Calculated properties

optB88-vdW//rev-vdW-DF2 gives the reaction Ru(EtCp)2* → Ru(cyclo[C(CH2CH2)CHCHCHCH])(EtCp)* + H* on Ru(10-11) (remark: the same calculation in rev-vdW-DF2 missed its lab check) a barrier height from the adsorbed reactant to the transition state of 0.86 eV and an apparent activation energy relative to the gas-phase reactant of -0.74 eV.